GGA-PBEsol gives Ca2 O8 Sn1 Ti2 (C2/m) ([001] axis strained uniaxially by +3%) (remark: doubtful) a hole effective mass mh* harmonically averaged over directions of 2.510 m_e.

r²SCAN predicts that Cd2 Cs2 Cu2 S1 Se3 (Cm) ([100] axis strained uniaxially by +2.25%) (remark: doubtful) has a hole effective mass mh* harmonically averaged over directions of 1.491 m_e.

LDA predicts that C5 Fe1 O5 (C2/c) (at a pressure of 0.5 GPa) (remark: doubtful) has a hole effective mass mh* harmonically averaged over directions of 6.831 m_e.

GGA-PBEsol gives Mg3 S2 Se1 (R3m) a hole effective mass mh* harmonically averaged over directions of 0.661 m_e.

HSE gives zinc tin trioxide (ZnSnO₃) (Amm2) (remark: doubtful) a hole effective mass mh* harmonically averaged over directions of 1.450 m_e.

r²SCAN+D3(BJ) predicts that C₁₄H₄Cl₆N₄ (P1̄) (remark: doubtful) has a hole effective mass mh* harmonically averaged over directions of 3.868 m_e.

AK13 gives C₂₂H₁₂N₂O₂S (P1̄) (remark: doubtful) a hole effective mass mh* harmonically averaged over directions of 9.280 m_e.

r²SCAN predicts that Al5 As3 N1 P1 (Imm2) (same cell size and shape as Ga₅NPAs₃) has a hole effective mass mh* harmonically averaged over directions of 0.311 m_e.